[r2SCAN] As2BGa2N (P3m1): density = 5.502 g/cm³, mean distance to the nearest neighbour = 2.025 Å, lattice constant a = 3.513 Å, lattice constant c = 17.74 Å